Simulation summary

DFT-r2SCAN run on La4SeS3F4 (Fmm2, no. 42) finished: mean interatomic distance between selenium and its 12 nearest neighbouring atoms = 3.157 angstrom